DFT results

When tetragonal intermetallic Ba4MgIn (P4/mmm, #123) is calculated with BLYP, the electronic density of states near the Fermi level (within about 0.4 eV) is 0.912 states/eV per atom.
We ran DFT (r2SCAN) on Ti5Si3 (P63/mcm) and found that its electronic density of states near the Fermi level (within about 0.4 eV) is 0.639 states/eV per atom.
We ran hybrid DFT (HSE06) on monoclinic intermetallic Co2Pd3Ni3 (Cm, #8) and found that its electronic density of states near the Fermi level (within about 0.4 eV) is 0.297 states/eV per atom, its spin polarization ratio near the Fermi energy is -30.63 % and its largest atomic spin magnetic moment is 2.298 μ_B.
When substitutional Fe on the Ru site in trigonal barium ruthenium nickel oxide (Ba3Ru2NiO9) (P-3m1, #164) (site fraction 1/4) is calculated with DFT-PBEsol (remark: not the ground state), the electronic density of states near the Fermi level (within about 0.4 eV) is 0.518 states/eV per atom, the spin polarization ratio near the Fermi energy is 4.94 %, the total spin moment per cell is 14.05 μ_B and the largest atomic spin magnetic moment is 2.429 μ_B.
When substitutional Ga on the Al site in rhombohedral intermetallic W3Mo3Al2 (R32, #155) (site fraction 1/8) is calculated with vdW-DF-cx, the electronic density of states near the Fermi level (within about 0.4 eV) is 0.409 states/eV per atom.
When B2 ruthenium monosilicide is calculated with r²SCAN+rVV10, the electronic density of states near the Fermi level (within about 0.4 eV) is 0.146 states/eV per atom.
When a neutral vacancy on the Nb sublattice in rhombohedral niobium carbide (Nb3C2) (R-3c, #167) (supercell size: 40 atoms) is calculated with hybrid DFT (HSE06), the electronic density of states near the Fermi level (within about 0.4 eV) is 0.323 states/eV per atom.
We ran rVV10 on a neutral Te vacancy (site 1 of 2) in Hf3SSe3Te2 (P3m1) (36-atom cell) and found that its electronic density of states near the Fermi level (within about 0.4 eV) is 0.315 states/eV per atom.
When substitutional Sb on the Nb site (site 1 of 3) in trigonal Nb3Ta5C2N2 (P3m1, #156) (site fraction 1/12) is calculated with hybrid DFT (HSE06), the electronic density of states near the Fermi level (within about 0.4 eV) is 0.322 states/eV per atom.
When hexagonal intermetallic CrIr3 (P6_3/mmc, #194) is calculated with DFT-PBEsol, the electronic density of states near the Fermi level (within about 0.4 eV) is 0.842 states/eV per atom and the largest atomic spin magnetic moment is 0.000 μ_B.
When a neutral vacancy on the Ba sublattice in infinite-layer barium cuprate (supercell size: 32 atoms) is calculated with hybrid DFT (HSE06), the electronic density of states near the Fermi level (within about 0.4 eV) is 0.208 states/eV per atom.
We ran r²SCAN+SOC on tetragonal intermetallic Ta3Cu2 (I4/mmm, #139) and found that its electronic density of states near the Fermi level (within about 0.4 eV) is 0.536 states/eV per atom.